RPBE ΔSCF on r2SCAN+rVV10 geometries gives a C atom (bonded to H, 2 C and Mo; C-C 1.39 to 1.42 Å, C-Mo 2.40 Å; one of 5 alike) of intact adsorbed Mo(C6H6)2 on pristine Ru(0001) (at a coverage of 0.99/nm²) (remark: its lab check passed, but had no case like this; partly dissociated, with a bond stretched by over 18%; at best metastable, as a reacted form is lower; a charge-transfer final state, so the main line may lie higher) a C 1s core-level binding energy relative to EF (calibrated against one experimental peak) of 284.81 eV. PBEsol ΔSCF on r2SCAN+rVV10 geometries predicts that a C atom (in C9H21O3Ti; bonded to H, O and 2 C; one of 3 alike) of the adsorbed product of the step Si-H* + Ti(OiPr)4 → Si-Ti(OiPr)3* + iPrOH on Si0.5Ge0.5(100)-(2×1):H with one H per dimer atom (at a coverage of 0.82/nm²) (remark: its lab check passed, but had no case like this; one random arrangement of the alloy; the product may have lower forms) has a C 1s binding energy (referenced to the vacuum level of the adsorbate-free surface, calibrated to one measured line) of 291.36 eV. r2SCAN ΔSCF on r2SCAN+rVV10 geometries gives a C atom (in C6H15O3Ti; bonded to 3 H and C; one of 4 alike) of the adsorbed product of the step O-Ti(OiPr)3* + H2O → O-Ti(OH)(OiPr)2* + iPrOH (earlier: Ti(OiPr)4 binds at O-H and loses OiPr as iPrOH) on a-Ta2O5 (4.7 OH/nm²) (at a coverage of 0.79/nm²) (remark: its lab check passed, but had no case like this; one small patch, and a learned potential made the glass; the surface is metastable, as it has a lower form; the product may have lower forms) a C 1s binding energy (referenced to the vacuum level of the adsorbate-free surface, calibrated to one measured line) of 289.17 eV. r2SCAN ΔSCF on r2SCAN+rVV10 geometries predicts that a C atom (in C3H9Si; bonded to 3 H and Si; C-Si 1.85 Å) of reacted SiMe3Cl (split into C3H9Si (on O) and Cl (on Y)) on Y2O3(111) (bixbyite, fluorinated, bridging F at 3.1 nm⁻²) (at a coverage of 0.52/nm²) (remark: its lab check passed, but had no case like this; other products may be lower) has a C 1s binding energy (referenced to the vacuum level of the adsorbate-free surface, calibrated to one measured line) of 288.97 eV. HSE06 ΔSCF on r2SCAN+rVV10 geometries predicts that a C atom (in C8H17N2Ni; bonded to H, N and 2 C; C-N 1.46 Å, C-C 1.52 to 1.53 Å) of the adsorbed product of the step O-H* + Ni(iPr-amd)2 → O-Ni(iPr-amd)* + HiPr-amd (iPr-amd = N,N'-diisopropylacetamidinato) on hydroxylated α-cristobalite SiO2(101) (single silanols, 4.9 OH/nm²) (at a coverage of 0.61/nm²) (remark: its lab check passed, but had no case like this; the product may have lower forms) has a C 1s binding energy (referenced to the vacuum level of the adsorbate-free surface, calibrated to one measured line) of 291.90 eV. PBEsol ΔSCF on r2SCAN+rVV10 geometries predicts that a C atom (in C4H10AlO; bonded to 3 H and Al) of the adsorbed product of the step AlMe2(OiPr) → AlMe(OiPr)* + Me* on bare wurtzite ZnO(10-10) (coverage 0.75 per nm²) (remark: its lab check passed, but had no case like this; the product may have lower forms) has a C 1s binding energy (referenced to the vacuum level of the adsorbate-free surface, calibrated to one measured line) of 288.77 eV. PBEsol ΔSCF on r2SCAN+rVV10 geometries gives a C atom (in C2H6N; bonded to 3 H and N; C-N 1.45 Å; one of 2 alike) of reacted Sn(NMe2)4 (split into C4H12N2Sn (on Al and N), C2H6N (on Al and N) and C2H6N (on Al)) on bare AlN(10-10) surface (at a coverage of 0.59/nm²) (remark: its lab check passed, but had no case like this; other products may be lower) a C 1s binding energy (referenced to the vacuum level of the adsorbate-free surface, calibrated to one measured line) of 290.51 eV. PBEsol ΔSCF on r2SCAN+rVV10 geometries gives a C atom (bonded to H and 2 C, and to Co of the surface; one of 2 alike) of intact adsorbed Mo(C6H6)2 on pristine Co(0001) (at a coverage of 1.19/nm²) (remark: its lab check passed, but had no case like this; partly dissociated, with a bond stretched by over 18%) a C 1s core-level binding energy relative to EF (calibrated against one experimental peak) of 283.91 eV. r2SCAN ΔSCF on r2SCAN+rVV10 geometries gives a C atom (bonded to 3 H and N; one of 6 alike) of intact adsorbed ZrCp(NMe2)3 on bare monoclinic ZrO2(-111) (coverage 0.75 per nm²) (remark: its lab check passed, but had no case like this) a C 1s binding energy (referenced to the vacuum level of the adsorbate-free surface, calibrated to one measured line) of 290.59 eV. r2SCAN ΔSCF on r2SCAN+rVV10 geometries predicts that a C atom (in CH3AlCl; bonded to 3 H and Al) of the adsorbed product of the step O-H* + AlMe2Cl → O-AlMeCl* + CH4 on hydroxylated (0001) slab of hexagonal La2O3 (OH coverage: 10.0 nm⁻²) (at a coverage of 0.83/nm²) (remark: its lab check passed, but had no case like this; one of several forms of this termination; the surface is metastable, as it has a lower form; the product may have lower forms; a little less sure, as it converged slowly) has a C 1s binding energy (referenced to the vacuum level of the adsorbate-free surface, calibrated to one measured line) of 287.54 eV. PBEsol ΔSCF on r2SCAN+rVV10 geometries predicts that a C atom (bonded to 3 H and N; one of 4 alike) of intact adsorbed SiMe2(NMe2)2 on a-HfO2 with F coverage of 6.7 nm⁻² (at a coverage of 0.84/nm²) (remark: its lab check passed, but had no case like this; one small patch, and a learned potential made the glass; the surface is metastable, as it has a lower form) has a C 1s binding energy (referenced to the vacuum level of the adsorbate-free surface, calibrated to one measured line) of 291.65 eV. PBEsol ΔSCF on r2SCAN+rVV10 geometries gives a C atom (bonded to 2 F and C, and to Al of the surface; one of 2 alike) of intact adsorbed hexafluorobutadiene on pristine Al(111) (at a coverage of 0.91/nm²) (remark: its lab check passed, but had no case like this; at best metastable, as a reacted form is lower) a C 1s core-level binding energy relative to EF (calibrated against one experimental peak) of 287.75 eV. HSE06 ΔSCF on r2SCAN+rVV10 geometries gives a C atom (bonded to 3 H and C; C-C 1.52 Å) of intact adsorbed iPrOH on clean bixbyite In2O3(111) surface (at a coverage of 0.56/nm²) a C 1s binding energy (referenced to the vacuum level of the adsorbate-free surface, calibrated to one measured line) of 290.18 eV. r2SCAN ΔSCF on r2SCAN+rVV10 geometries gives a C atom (in a molecule with no bond to the surface; bonded to 2 H, C and Si) of intact adsorbed (3-aminopropyl)triethoxysilane on hydroxylated α-Al2O3(0001) slab carrying 15.3 bridging OH groups per square nanometer of surface (at a coverage of 0.73/nm²) (remark: its lab check passed, but had no case like this) a C 1s binding energy (referenced to the vacuum level of the adsorbate-free surface, calibrated to one measured line) of 288.99 eV. r2SCAN ΔSCF on r2SCAN+rVV10 geometries gives a C atom (bonded to 3 H and C; one of 2 alike) of intact adsorbed ZnEt2 on hydroxylated MgO(111), with 13.1 bridging OH per nm² (coverage 1.09 per nm²) (remark: its lab check passed, but had no case like this) a C 1s binding energy (referenced to the vacuum level of the adsorbate-free surface, calibrated to one measured line) of 287.90 eV. PBEsol ΔSCF on r2SCAN+rVV10 geometries gives a C atom (bonded to H and 2 C; one of 3 alike) of intact adsorbed pyridine on bare zinc-blende ZnS(110) (at a coverage of 0.82/nm²) (remark: its lab check passed, but had no case like this; less sure, as electrons probably drifted into a level that the hole pulls down) a C 1s binding energy (referenced to the vacuum level of the adsorbate-free surface, calibrated to one measured line) of 290.82 eV. PBEsol ΔSCF on r2SCAN+rVV10 geometries predicts that a C atom (in C4H10Al; bonded to 2 H, C and Al; one of 2 alike) of the adsorbed product of the step AlEt3 → AlEt2* + Et* on bare TiN(100) surface (at a coverage of 0.86/nm²) (remark: its lab check passed, but had no case like this; the product may have lower forms) has a C 1s core-level binding energy relative to EF (calibrated against one experimental peak) of 284.39 eV. HSE06 ΔSCF on r2SCAN+rVV10 geometries gives a C atom (in C2H6GaO; bonded to 2 H, C and Ga) of the adsorbed product of the step O-GaEt2* + H2O → O-GaEt(OH)* + C2H6 (earlier: GaEt3 binds at O-H and loses Et as C2H6) on hydroxylated (010) surface of β-Ga2O3 with OH densities of 5.8 nm⁻² (terminal) and 5.8 nm⁻² (bridging) (at a coverage of 0.73/nm²) (remark: its lab check passed, but had no case like this; the product may have lower forms) a C 1s binding energy (referenced to the vacuum level of the adsorbate-free surface, calibrated to one measured line) of 289.48 eV. RPBE ΔSCF on r2SCAN+rVV10 geometries gives a C atom (bonded to H, 2 C and Co; one of 4 alike) of intact adsorbed CoCp2 on bare, distorted (100) surface of cubic TaN (at a coverage of 0.65/nm²) (remark: its lab check passed, but had no case like this; the thin slab distorts; the surface is metastable, as it has a lower form; partly dissociated, with a bond stretched by over 18%; the slab is probably too thin, so it may be 0.4 eV off) a C 1s core-level binding energy relative to EF (calibrated against one experimental peak) of 284.21 eV. PBEsol ΔSCF on r2SCAN+rVV10 geometries gives a C atom (in C9H15Pt; bonded to H, 2 C and Pt; one of 3 alike) of the adsorbed product of the step Pt(MeCp)Me3 → C9H15Pt* + H* (Pt(MeCp)Me3 dissociates at a C-H bond of the ring's methyl) on Pt(111)-(2×2) with 0.25 ML of O in fcc sites (at a coverage of 0.94/nm²) (remark: its lab check passed, but had no case like this; the program warned about the relaxation's electronic state; the product may have lower forms) a C 1s core-level binding energy relative to EF (calibrated against one experimental peak) of 284.34 eV. RPBE ΔSCF on r2SCAN+rVV10 geometries predicts that a C atom (bonded to H, 2 C and Mo, and to W of the surface; C-C 1.45 to 1.53 Å, C-Mo 2.32 Å, C-surface W 2.33 Å) of intact adsorbed Mo(C6H6)2 on pristine W(110) (at a coverage of 0.88/nm²) (remark: its lab check passed, but had no case like this; partly dissociated, with a bond stretched by over 18%) has a C 1s core-level binding energy relative to EF (calibrated against one experimental peak) of 284.31 eV. RPBE ΔSCF on r2SCAN+rVV10 geometries gives a C atom (bonded to 2 H, N and C; one of 4 alike) of intact adsorbed Zr(NEtMe)4 on bare, unpassivated NiSi(010) (space group No. 62, Pnma setting, b shortest) (at a coverage of 0.44/nm²) (remark: its lab check passed, but had no case like this; the thin slab distorts; the surface is metastable, as it has a lower form; partly dissociated, with a bond stretched by over 18%; a charge-transfer final state, so the main line may lie higher) a C 1s core-level binding energy relative to EF (calibrated against one experimental peak) of 286.09 eV. r2SCAN ΔSCF on r2SCAN+rVV10 geometries predicts that a C atom (in CH3; bonded to 3 H, and to Ga of the surface; one of 2 alike) of reacted GaMe3 (split into CH3Ga (on Ga and N) and 2 × CH3 (on Ga)) on bare GaN(10-10) surface (at a coverage of 1.01/nm²) (remark: its lab check passed, but had no case like this; other products may be lower) has a C 1s binding energy (referenced to the vacuum level of the adsorbate-free surface, calibrated to one measured line) of 288.40 eV. PBEsol ΔSCF on r2SCAN+rVV10 geometries predicts that a C atom (in C13H17HfO; bonded to 3 C and Hf; one of 2 alike) of reacted Hf(MeCp)2Me(OMe) (split into C13H17HfO (on Mo and O) and CH3 (on Mo)) on Mo(110), with half a layer of O in threefold hollows (2×1) (coverage 0.55 per nm²) (remark: its lab check passed, but had no case like this; other products may be lower) has a C 1s core-level binding energy relative to EF (calibrated against one experimental peak) of 285.00 eV. RPBE ΔSCF on r2SCAN+rVV10 geometries predicts that a C atom (in C5H7CuO2; bonded to H and 2 C) of the adsorbed product of the step Cu(acac)2 → Cu(acac)* + acac* on pristine Ir(111) (at a coverage of 0.98/nm²) (remark: its lab check passed, but had no case like this; the product may have lower forms; the hole is probably overscreened in this small cell; a charge-transfer final state, so the main line may lie higher) has a C 1s core-level binding energy relative to EF (calibrated against one experimental peak) of 283.92 eV. PBEsol ΔSCF on r2SCAN+rVV10 geometries predicts that a C atom (bonded to O and Mo, and to Ti of the surface) of intact adsorbed Mo(CO)6 on pristine (001) facet of C54-type TiSi2 (at a coverage of 0.64/nm²) (remark: its lab check passed, but had no case like this; the thin slab distorts; the surface is metastable, as it has a lower form; at best metastable, as a reacted form is lower) has a C 1s core-level binding energy relative to EF (calibrated against one experimental peak) of 285.67 eV. HSE06 ΔSCF on r2SCAN+rVV10 geometries gives a C atom (bonded to 3 H and C; one of 3 alike) of intact adsorbed GaEt3 on bare GaAs(110) (coverage 0.74 per nm²) (remark: its lab check passed, but had no case like this; at best metastable, as a reacted form is lower) a C 1s binding energy (referenced to the vacuum level of the adsorbate-free surface, calibrated to one measured line) of 289.10 eV. r2SCAN ΔSCF on r2SCAN+rVV10 geometries gives a C atom (in C2H6Al; bonded to 3 H and Al; one of 2 alike) of the adsorbed product of the step AlHMe2 → AlMe2* + H* on pristine Cu(111) (at a coverage of 1.14/nm²) (remark: its lab check passed, but had no case like this; the product may have lower forms) a C 1s core-level binding energy relative to EF (calibrated against one experimental peak) of 283.01 eV. HSE06 ΔSCF on r2SCAN+rVV10 geometries gives a C atom (in a molecule with no bond to the surface; bonded to 2 H, N and C) of intact adsorbed BuNH2 on dimerized Si(100) (2×1) fully covered by OH/H pairs, one per dimer, with the OH groups in line along one side of the row (at a coverage of 0.85/nm²) (remark: the surface is metastable, as it has a lower form) a C 1s binding energy (referenced to the vacuum level of the adsorbate-free surface, calibrated to one measured line) of 290.46 eV. PBEsol ΔSCF on r2SCAN+rVV10 geometries predicts that a surface C atom (bonded to 3 C, and to O of the adsorbate; 0.1 Å above the adsorbate-free surface's top heavy atom) beside intact adsorbed acetic acid on bare diamond(100), with symmetric dimers (2×1) (coverage 0.99 per nm²) (remark: a lower magnetic state wasn't used; at best metastable, as a reacted form is lower) has a C 1s binding energy (referenced to the vacuum level of the adsorbate-free surface, calibrated to one measured line) of 291.64 eV and a C 1s core-level shift with respect to the substrate line of 0.58 eV. HSE06 ΔSCF on r2SCAN+rVV10 geometries predicts that a C atom (bonded to 2 H, C and O) of intact adsorbed EtOH on bare β-Si3N4(10-10) (coverage 0.76 per nm²) (remark: its lab check passed, but had no case like this; a bond of the surface opens; less sure, as electrons probably drifted into a level that the hole pulls down) has a C 1s binding energy (referenced to the vacuum level of the adsorbate-free surface, calibrated to one measured line) of 294.10 eV. r2SCAN ΔSCF on r2SCAN+rVV10 geometries gives a C atom (in CO; bonded to O, and to Rh of the surface) of reacted Cr(CO)6 (split into C4CrO4 (on Rh) and 2 × CO (on Rh)) on pristine Rh(111) (at a coverage of 1.01/nm²) (remark: its lab check passed, but had no case like this; other products may be lower) a C 1s core-level binding energy relative to EF (calibrated against one experimental peak) of 285.97 eV.